zinc-blende GaN [F4̄3m] | DFT (PBE) | orientationally averaged electronic relative permittivity ε_r,∞: 6.150 | zero-frequency electronic refractive index (directional average): 2.480 | double refraction (n_e − n_o): 0.000; vs experiment: electronic permittivity 5.3 (zincblende, 300 K), refractive index 2.3 (sphalerite, 298 K, average between LO phonon and gap (n infinity))
ordered ZnS₀.₈₇₅Se₀.₁₂₅ [P3m1], biaxially strained by +0.75% in the (0001) plane | DFT (PBE) | lattice strain Δd/d_0 of the (0001) planes: -0.443 %
Y₂In₃GaN₆ [Cm] | DFT (r2SCAN) | average distance from the Ga site to its 6 nearest neighbors: 2.485 Å
Cu6Sn5 [C2/c], +1% biaxial strain in the (001) plane | DFT (PBEsol) | maximum first-shell bond length around tin: 2.838 Å | lattice strain Δd/d_0 of the (001) planes: -0.871 %
TiRuV₄W₂O₂₀ [Pm], +2.4% [001] uniaxial strain, lateral dimensions fixed | PET-OMAD-S (machine-learned potential) | strain energy: 3.374 meV per atom | uniaxial stress (tension positive): 2.997 GPa
In₂AlSb₃ [P3m1] | r2SCAN+D3(BJ) | cell volume per atom: 32.5 Å³ per atom
fluorite-type AuAl₂ | DFT (PBE) | electronic DOS in a window of about ±0.2 eV centered on the Fermi energy: 0.306 states/eV per atom | mean Fermi speed: 11.01 10⁵ m/s
BN [P-6m2] | DFT (LDA) | lowest Γ-point phonon frequency excluding acoustic modes (imaginary reported as negative): 54.03 cm-1